DFT results

- TaNbC2 in R-3m, No. 166: PET-OMAD-S (machine-learned potential) V/N 11 Å³ per atom
- La2Lu2N3F3 in Pm, +2% biaxial strain in the (001) plane, other dimensions held: PBEsol reciprocal of the direction-averaged inverse hole effective mass 1.190 m_e, elastic strain energy 7.890 meV per atom, mean in-plane normal stress in the tension-positive convention 4.293 GPa
- NiPtCo in I4mm, No. 107: PBE net magnetization 0.9 μB/atom
- NbS2, sheet: PBE E_vac − E_F 5.4 eV